{"compound": "scandium nickel phosphide ScNi₂P₂", "space_group": "I4/mmm, tetragonal", "method": "DFT-r2SCAN", "interband ε_2 averaged over 800–2500 nm": 31}
{"compound": "intermetallic Ti₃FePd₂Al₃", "space_group": "P6̄2m, hexagonal", "method": "DFT-r2SCAN", "interband ε_2 averaged over 800–2500 nm": 33}